Measurements on undoped YVO4 (I41/amd) find a band gap of 3.5 eV. HSE06 gives a substitutional Ta impurity at the vanadium site in zircon-type yttrium orthovanadate (with 16.7% tantalum) a calculated widest gap in the density of states around E_F of 4.690 eV and a calculated E_gap (HOMO-LUMO) of 4.690 eV. BEEF-vdW predicts that the (100) surface of Hf4CN (space group I41md) (3.8 Å film) has an E_vac − E_F of 3.93 eV.